Simulation summary

* HF attack on an In(OH)2(H2O)-AsH2 cluster representing InAs with In–As bond rupture in aqueous medium, 3 further explicit waters, etchant at 1 mol/L, an alternative to the lowest path found, a path on which the metal first binds the new group: LC-ωPBE-D3(BJ)/SMD//B3LYP-D4 (remark: this method missed its lab check; the metal has fewer neighbors than in many solids, so may react far more easily than its film; the metal may hold too few waters; ωB97M-V's barriers on metals are below measured ones) activation free energy at 25 °C (largest rise from the reactants or any earlier minimum) 83.2 kJ/mol
* H-terminated Ge(100)-(2×1) (one H per dimer atom), etch step (*Ge)GeF3 + HF(g) + H2O(g) → *GeH + GeF4(g) + H2O(g) (HF breaking the last Ge-Ge back bond, with H2O as the proton's relay; once the site has reacted with 2 HF), 1.28 nm² cell: transition-state theory on rev-vdW-DF2//r2SCAN+rVV10 (remark: r2SCAN+rVV10 missed its lab check on barriers) log₁₀ of the surface reaction rate constant k (s⁻¹) from the adsorbed state at 25 °C -23.5, log₁₀ of the surface reaction rate constant k (s⁻¹) from the adsorbed state at 250 °C -8.9, log₁₀ of the surface reaction rate constant k (s⁻¹) from the adsorbed state at 600 °C -1.1
* clean TiN (100) facet, reaction [C4H9S]* + Ru(C6H6)(chd) → [C4H9S]Ru(C6H6)* + chd (Ru(C6H6)(chd) = (benzene)(1,3-cyclohexadiene)ruthenium) at a full inhibitor layer of butanethiol (bound by BuSH → C4H9S* + ½ H2; 5.6 per nm²), 1.78 nm² cell, gas at 10 Pa: transition-state theory on optB88-vdW//r2SCAN+rVV10 (remark: not checked against measurements; from a constrained structure, not a true saddle; its electronic state is in doubt; the reference layer relaxed to a lower form; with estimated vibrations) k_B T² d ln k/dT for the reaction from the adsorbed state at 250 °C 5.67 eV, decadic logarithm of the rate coefficient in s⁻¹ for reaction out of the adsorbed state at 250 °C -41.6, log10 of the reaction probability per impingement at T = 250 °C -54.7
* wurtzite AlN doped with 33.3% Nd on the cation sites, stress-free, one quasi-random Al32Nd16N48 cell: LDA (remark: not checked against measurements) lattice parameter a 3.341 Å, c lattice parameter 5.276 Å
* NH3 attack on a Si(OSiH3)(OH)2-OSiH3 cluster representing SiO2 with Si–O bond rupture in aqueous medium, 3 further explicit waters, etchant at 1 mol/L, associative path: LC-ωPBE-D3(BJ)/SMD//B3LYP-D4 (remark: this method missed its lab check) relative Gibbs energy of intermediate 3 (adduct, 25 °C, separated reactants = 0) 99.0 kJ/mol, ΔG‡ of TS4 (Si–O bond scission) measured from the separated reactants at 25 °C 109.4 kJ/mol, free energy of the product complex with respect to the isolated reactants at 25 °C 57.2 kJ/mol
* amorphous In-Ga-Zn-O (In:Ga:Zn = 2:1:2), In atom (neighbours O at 2.11, 2.13, 2.13, 2.28, 2.32 and 2.38 Å; nearest metal Ga at 3.06 Å; 5.18 Å from the defect) at an O vacancy (charge +1; the missing O was bonded to 1 In, 1 Ga and 1 Zn; nearest metals Ga at 1.8 Å, Zn at 1.9 Å, In at 2.4 Å, Zn at 3.3 Å and Zn at 3.4 Å): r2SCAN (remark: not checked against measurements; a learned potential made the glass; this method's Ga and In couplings were 30 to 70% too small in two measured radicals; the isotropic part lacks core polarization; this form is never the stable one in HSE06) ¹¹⁵In hyperfine tensor average (A_xx + A_yy + A_zz)/3 37.1 MHz, A_min(¹¹⁵In) (hyperfine principal value of smallest magnitude) 36.1 MHz, principal ¹¹⁵In hyperfine coupling constant of intermediate magnitude 36.3 MHz, principal ¹¹⁵In hyperfine coupling constant of greatest magnitude 38.9 MHz
* ordered inverse spinel SnZn2O4 in P4122, substitutional B on the Zn site, on the 4a site with 6 O neighbours at a mean 2.13 Å: r2SCAN r_min(B–O), charge state q = +1 1.39 Å, displacement of B from the lattice site in charge state +1 0.96 Å
* the reaction MoO(NH2)(OH)* → MoO2(NH2)* + H* on Mo/N-terminated β-Mo2N(001): RPBE//rev-vdW-DF2 activation barrier relative to the adsorbed reactant 0.90 eV
* a 3-atom Zn cluster on bare monoclinic HfO2(-111), unreacted with the surface: PBEsol (remark: the same calculation in r2SCAN+rVV10 missed its lab check) energy of the heaped or upright form less the flat-lying form 0.52 eV
* aqueous conversion of [Cu(CH2N5)(H2O)5]⁺ (octahedral, doublet, ligand bound by 1 ring N) to [Cu(CH2N5)(H2O)4]⁺ (square pyramidal, doublet, ligand bound by 1 ring N), balanced by liquid water; ligand, in any protonation state: 5-aminotetrazolate: PBE0-D3(BJ)/SMD//B3LYP-D4 with no outer waters (remark: not checked against measurements) standard Gibbs free energy change at 25 °C -2.1 kJ/mol
* the reaction Ru(EtCp)(dmpd)* + O* → Ru(cyclo[C(CHCH3)CHCHCHCH])(dmpd)* + OH* on Ru(0001), dmpd: 2,4-dimethylpentadienyl: harmonic transition-state theory on r2SCAN+rVV10//rev-vdW-DF2 (remark: the same calculation in rev-vdW-DF2 missed its lab check on barriers; an adsorbed state has a lower form, perhaps behind a barrier; no saddle, and the path may rise further) log₁₀(k_1/s⁻¹), forward step, per site with θ = 1 for each adsorbed reactant, T = 200 °C -3.0, log₁₀(k_1/s⁻¹), forward step, per site with θ = 1 for each adsorbed reactant, T = 300 °C -0.3, log₁₀(k_1/s⁻¹), forward step, per site with θ = 1 for each adsorbed reactant, T = 400 °C 1.6
* CH3C(CH2)NH* dissociation to CH3C(CH2)N* + H* at the (111) surface of copper: r2SCAN+rVV10//rev-vdW-DF2 (remark: the same calculation in rev-vdW-DF2 missed its lab check) activation barrier relative to the adsorbed reactant 1.62 eV
* CuAl2 in I4/mcm, free-standing 0.71 nm thick (110) film, 7 atomic layers, both faces Al-terminated and cut 0.77 Å above the next Cu layer: RPBE on rescaled r2SCAN geometries (remark: not checked against measurements) energy ΔE above the bulk crystal at T = 0 K with Cu metal as the reservoir for atoms in excess of stoichiometry 0.201 eV atom⁻¹, excess energy normalised by nominal surface area (T = 0 K, extra atoms referred to copper metal) 0.76 J/m2
* Mo_2 cluster on monolayer MoSe2, unreacted with the surface: PBEsol (remark: the same calculation in r2SCAN+rVV10 missed its lab check; rests on an intact structure that is metastable against reacting with the surface) energy of the heaped or upright form less the flat-lying form 0.27 eV
* 4H-SiC in P63mc, B on Si's site next to interstitial H, 4H polytype, charge -1, spin 1/2, on the hexagonal site of Si, about C3v symmetry: r2SCAN on HSE06 geometries spin population summed over all B atoms 0.34 electrons, spin population summed over all C atoms 0.24 electrons, spin population summed over all H atoms 0.03 electrons, spin population summed over all Si atoms 0.39 electrons
* reaction Al(Me-amd)(C2H5)2* → Al(Me-amd)(C2H5)* + C2H5* on Al-terminated RuAl(100), Me-amd: N,N'-dimethylacetamidinate: optB88-vdW//rev-vdW-DF2 (remark: the same calculation in rev-vdW-DF2 missed its lab check) activation barrier relative to the adsorbed reactant 0.58 eV, E_TS relative to the gas-phase reactant -1.38 eV
* single W atom adsorbed at the B step edge (triangular microfacet) of Rh(111): RPBE (remark: the adatom is metastable, as it's lower once it enters or rearranges the surface) energy at the lower step edge relative to the terrace -0.928 eV
* AlCl3 on amorphous SiO2 with 4.1 Si-CH3 groups/nm², coverage 0.69 per nm², intact: r2SCAN+rVV10 (remark: one small patch, and a learned potential made the glass) distortion energy of the surface on adsorption 0.30 eV, adsorbate distortion energy 0.49 eV, ΔE_int of the deformed adsorbate and slab -2.12 eV, nonlocal correlation contribution to the adsorption energy (dispersion) -0.30 eV, ΔZPVE upon adsorption 0.03 eV, highest harmonic wavenumber of the adsorbate 564 cm⁻¹
* amorphous In-Ga-Zn-O (In:Ga:Zn = 10:1:1), Ga atom (bonded to 5 O; 3.44 Å from the defect) at an O vacancy (charge +2; the missing O was bonded to 3 In and 1 Zn; nearest metals Zn at 2.1 Å, In at 2.2 Å, In at 2.3 Å, In at 2.3 Å and Ga at 3.4 Å): r2SCAN (remark: such values missed their lab check; a learned potential made the glass) ⁷¹Ga quadrupolar coupling constant C_Q -6.0 MHz, asymmetry η_Q of the quadrupole coupling tensor 0.57
* wurtzite AlN with In on 8.33% of the cation sites, (0001) film at +3% biaxial strain, one quasi-random Al44In4N48 cell, single domain: r2SCAN+rVV10 clamped-ion piezoelectric constant e33 -0.32 C m⁻², internal-relaxation part of the piezoelectric stress coefficient e33 2.36 C m⁻², clamped-ion component C33 of the elastic tensor 406 GPa
* gas-phase dissociation SeMe(NCO)⁻ → SeMe + NCO⁻: ωB97M-V//ωB97X-D3(BJ) (remark: not checked against measurements) dissociation energy at 0 K 0.38 eV
* orthorhombic (Pca2_1) HfO2(001) ferroelectric capacitor with Ta-terminated TaN(111) electrodes at zero bias, 8 cation planes thick, rock-salt TaN strained to fit the film, abrupt single-domain model, polarization counted from cubic fluorite: RPBE on r2SCAN+rVV10 geometries (remark: the same calculation in HSE06 missed its lab check; an electrode reconstructed) electron injection barrier at the electrode from which the polarization points away 1.17 eV, electron barrier height for polarization directed toward the interface 1.80 eV, φ_Bp at the interface where P points from the electrode into the film 3.43 eV, Φ_p (P pointing toward the interface) 2.80 eV
* silicon-doped HfO2 in the polar Pca2_1 phase, Si on 6.25% of cation sites, clamped to the polar phase's (001) plane at -3% biaxial strain, in its own lowest orientation, one quasi-random Hf30Si2O64 cell: r2SCAN (remark: not checked against measurements) shortest lattice parameter of the pseudocubic cell 4.847 Å, intermediate axis length of the pseudocubic unit cell 5.139 Å, long-axis lattice parameter of the pseudocubic cell 5.299 Å
* CoSi in P213, off-center O on Co's site: PBEsol (remark: not checked against measurements; it's magnetic in only some functionals) ΔE_f relative to the most stable O site (Co-rich limit set by E_f = 0 for a native defect) 1.15 eV, ΔE_f relative to the most stable O site (Si-rich limit set by E_f = 0 for a native defect) 0.00 eV, relative formation energy of O (most stable site = 0) at chemical potentials midway between the two limits 0.00 eV